Simulation summary

* amorphous In-Ga-Zn-O (In:Ga:Zn = 3:2:1), O atom (neighbours Ga at 1.85 Å (which has 4 O), In at 2.21 Å (6 O), In at 2.21 Å (6 O), Ga at 2.22 Å (5 O)), quenched structure 4, no defects, broadening of 1 eV, energy axis shifted so the ZnO peak matches experiment: r2SCAN with a full core hole (remark: such values missed their lab check; a learned potential made the glass) O K-edge XANES onset energy at σ = 0.25 Mb 531.89 eV, spectral centroid E_c of the oxygen K-edge absorption in the range 528 to 548 eV 538.64 eV, E_peak (O K-edge XAS, peak 1 of 3) 534.3 eV, O K-edge absorption peak energy (2nd of 3 peaks) 538.0 eV, energy position of peak 3 of 3 in the O K-edge absorption spectrum 543.4 eV